Simulation summary

1. YScIrNi in F-43m, (110) surface plane, 4.6 Å thick: r2SCAN average distance from each atom to its closest neighbor 2.604 Å, separation of the film's two opposite outermost atomic planes 2.894 Å, minimum distance between any two atoms 2.580 Å
2. SrSiO3 in Pna21, (010) surface, 11.3 Å film: HSE06 average distance from each atom to its closest neighbor 1.765 Å, separation of the film's two opposite outermost atomic planes 9.367 Å, minimum distance between any two atoms 1.577 Å